HSE06 hybrid DFT run on (001) Na2ZrGe2O7 surface (space group P-1), NaO termination above GeO2, from the bulk band edges finished: electron affinity = 2.26 eV
r2SCAN meta-GGA run on (001) Sr2Nb5O9 surface (space group P4/mmm), Sr termination above O and, on the other side, 2 O termination above Nb finished: mean surface energy = 1.16 J/m², mean tensile surface stress averaged over directions = 1.7 N/m
r2SCAN meta-GGA run on Al2CTe (space group I-42d), neutral Al vacancy, Al-rich finished: unrelaxed formation energy = 5.27 eV, change of net moment = 1 μB
r²SCAN with HSE06 band edges run on ZnO (space group P63mc), Zn vacancy, site 2b at 1/3 2/3 0.83 (remark: further charges may be stable) finished: unpaired electrons (charge +2) = 0.00, unpaired electrons (charge -1) = 1, unpaired electrons (charge -2) = 0.00
DD-RSH-CAM run on alpha-KHF2, Cu_i defect (remark: further charges may be stable) finished: transition level above valence band (+3/+2) = 0.78 eV, transition level below conduction band (+3/+2) = 13.25 eV, transition level above valence band (+2/+1) = 8.28 eV, transition level below conduction band (+2/+1) = 5.75 eV, transition level above valence band (+1/0) = 10.83 eV, transition level below conduction band (+1/0) = 3.20 eV
r²SCAN with HSE06 band edges run on β-Ga2O3 (space group C2/m), Cr_i defect (remark: further charges may be stable) finished: emission width at 300 K (electron capture at charge +4) = 0.69 eV
HSE06 hybrid DFT run on hexagonal La2O3, Au_i diffusion, +1 charge state (remark: this method missed its lab check) finished: migration barrier (within the (0 0 1) plane) = 0.52 eV
r2SCAN meta-GGA run on (101) Cu2GaBSe4 surface (space group I-4), Se termination above B, Se and Ga, from the bulk band edges finished: ionization energy = 5.30 eV